DFT results

compound, space group, functional, remark, result
Hf5Si3 contact on Ge(110), -, r2SCAN with HSE06 band edges, -, electron barrier 0.468 eV; hole barrier 0.184 eV
polar orthorhombic ZrO2(100)/cubic spinel ZnAl2S4(100) stack, -, r2SCAN+rVV10, -, work of separation 1.20 J/m²; shortest distance across 1.74 Å; interface dipole -1.24 eV
film of rhombohedral Sr3P2O8(01-15) on tetragonal CuInS2(103), -, r2SCAN+rVV10 with HSE06 band edges, -, valence offset (film less substrate) -3.33 eV; conduction offset (film less substrate) 3.02 eV
hexagonal MoP(10-10)/trirutile ZnSb2O6(100) stack, -, r2SCAN+rVV10, -, shortest distance across 1.57 Å; interface dipole -0.877 eV
"cubic HoTe(100)/cubic BaZrO3(100), coincidence cell 2", -, r2SCAN+rVV10 with HSE06 band edges, this method failed a lab check: a barrier's change between two metals on one substrate; 4f levels left out, electron barrier 0.518 eV; hole barrier 4.16 eV
TiN(001) coating on Ti-terminated 211 MAX-structured Ti2AlC(0001), -, r2SCAN+rVV10, -, work of separation 2.94 J/m²; work of adhesion (at most twice the metal's surface energy) 2.94 J/m²; contact angle 49.7 degrees; spacing 2.11 Å
tetragonal TaTe4(100)/cubic SiC2N4(100) stack, -, r2SCAN+rVV10, -, shortest distance across 2.67 Å; interface dipole -2.25 eV
amorphous HfO2–AuY interface, -, r2SCAN, a learned potential made the glass; this method failed a lab check: effective work function on HfO₂, effective work function 3.48 eV
face-centered cubic Pd(111)/rhombohedral NaBiO3(0001), -, r2SCAN+rVV10 with HSE06 band edges, this method failed a lab check: a barrier's change between two metals on one substrate, electron barrier -0.294 eV; hole barrier 2.93 eV
"junction between Si0.0625Ge0.9375 and Si0.15625Ge0.84375, pseudomorphic on Si(001)", -, HSE06 + SOC, -, electron barrier from the first layer into the second -0.0458 eV; hole barrier from the first layer into the second 0.0993 eV; calculated first layer's gap 0.498 eV; calculated second layer's gap 0.552 eV
film of cubic AlAs(110) on rhombohedral SrZrN2(10-14), -, r2SCAN+rVV10 with HSE06 band edges, -, valence offset (film less substrate) 0.249 eV; conduction offset (film less substrate) 1.08 eV
"P-3m1 ZrSe2(0001) on Fd-3m Si(111), fit 2", -, r2SCAN+rVV10, -, shortest distance across 2.40 Å
Rh(111) coating on rock salt-structured TiN(001), -, r2SCAN+rVV10, -, work of separation 3.06 J/m²; work of adhesion (at most twice the metal's surface energy) 3.06 J/m²; contact angle 81.6 degrees; spacing 2.18 Å
film of monoclinic Ag2ZnSiO4(010) on orthorhombic GeS(001), -, r2SCAN+rVV10 with HSE06 band edges, -, valence offset (film less substrate) -1.80 eV; conduction offset (film less substrate) -1.31 eV
L12 ThRh3(110)/cubic CsCl(110) stack, -, r2SCAN+rVV10, this method failed a lab check: work of separation, work of separation 0.903 J/m²
Lu4Mg3O9, R32, r2SCAN, -, volume 13.0 Å³ per atom